Computed values

reaction Ta((CH3)3CN)(N(CH3)2)* → Ta(N(CH3)2)* + (CH3)3CN* on Al-terminated Al3Ta(110) by rev-vdW-DF2 (remark: this method puts whole depositions too far uphill) → ΔE_rxn (species adsorbed separately) 1.04 eV